## H2 Se4 Ta1 V1 [P-6m2, No. 187]
r²SCAN+rVV10 results
calculated density: 7.10 g/cc
E_compound − E_competing phases: 31 meV/atom
cohesive energy (E_coh): 4.31 eV/atom

## AgPbF8 [C2/m]
PBE results
calculated density: 4.52 g/cc
E_compound − E_competing phases: 36 meV/atom
cohesive energy (E_coh): 2.76 eV/atom

## Mn4CrS5 [Cmc21]
r2SCAN results
calculated density: 3.39 g/cc
E_compound − E_competing phases: 72 meV/atom
cohesive energy (E_coh): 4.12 eV/atom

## Bi1 K1 Zn1 [P6_3/mmc, No. 194]
r²SCAN+rVV10 results
calculated density: 5.32 g/cc
E_compound − E_competing phases: -29 meV/atom
cohesive energy (E_coh): 2.08 eV/atom
D(EF): 0.015 per eV per atom

## LiLaSiS4 [Ama2]
r2SCAN results
calculated density: 3.25 g/cc
E_compound − E_competing phases: -19 meV/atom
cohesive energy (E_coh): 4.78 eV/atom

## AlCl3-type chromium trichloride
r²SCAN+U results
calculated density: 2.78 g/cc
E_compound − E_competing phases: -287 meV/atom
experimental value: CrCl3 (hexagonal): density 2.87 g/cm³ (298 K)

## zircon-type PaGeO4
r2SCAN results
calculated density: 7.28 g/cc
cohesive energy (E_coh): 6.40 eV/atom

## Cr3 O8 [P-1, No. 2]
PBE+U results
calculated density: 2.64 g/cc

## CsH2PO4 [P21]
PBE results
calculated density: 3.05 g/cc
E_compound − E_competing phases: -17 meV/atom
cohesive energy (E_coh): 4.49 eV/atom
experimental value: CsH2PO4 (monoclinic, P21/m): density 3.2 g/cm³

## Ag1 Br3 Ca1 [R-3, No. 148]
optB86b-vdW results
calculated density: 4.42 g/cc
E_compound − E_competing phases: 26 meV/atom

## Ag9 Te1 [P3, No. 143], ISPIN = 1
r²SCAN+rVV10 results
calculated density: 9.49 g/cc
cohesive energy (E_coh): 3.09 eV/atom
D(EF): 0.239 per eV per atom

## B2 Ni1 Ti1 [Pnma, No. 62]
PBE results
calculated density: 5.74 g/cc
E_compound − E_competing phases: 118 meV/atom
cohesive energy (E_coh): 6.35 eV/atom
D(EF): 0.50 per eV per atom

## CdMn3S4 [P-43m]
r2SCAN results
calculated density: 3.76 g/cc
E_compound − E_competing phases: 13 meV/atom
cohesive energy (E_coh): 3.85 eV/atom

## Cr1 Na1 O6 S1 [Ama2, No. 40]
r²SCAN+U results
calculated density: 2.74 g/cc
E_compound − E_competing phases: 62 meV/atom

## LiFe2F6 [P42/mnm]
r²SCAN+rVV10 results
calculated density: 3.98 g/cc
E_compound − E_competing phases: -26 meV/atom
cohesive energy (E_coh): 4.60 eV/atom

## Mg1 N5 Ta1 Ti2 [Cm, No. 8]
PBEsol results
calculated density: 6.29 g/cc